Computed values

[r²SCAN+rVV10] MgO2H2(0001) (P-3m1) covered by MoS2(0001) (P63/mmc): ideal work of separation (W_sep) = 0.318 J m-2, shortest film–substrate distance = 2.79 angstrom, interface dipole = 0.405 eV
[r²SCAN+rVV10] Ga2AsP(100) (P-4m2) [zincblende (110)] covered by GaAs(110) (F-43m): ideal work of separation (W_sep) = 1.90 J m-2, shortest film–substrate distance = 2.36 angstrom, interface dipole = -0.0382 eV
[r²SCAN+rVV10] SiB3(110) (Imma) covered by LiF(100) (Fm-3m), coincidence cell 2: ideal work of separation (W_sep) = 0.534 J m-2, shortest film–substrate distance = 1.47 angstrom, interface dipole = -1.85 eV
[r²SCAN+rVV10] Al2O3(01-12) (R-3c) covered by CdS(11-20) (P63mc), coincidence cell 3: ideal work of separation (W_sep) = 0.995 J m-2, shortest film–substrate distance = 2.27 angstrom, interface dipole = 0.127 eV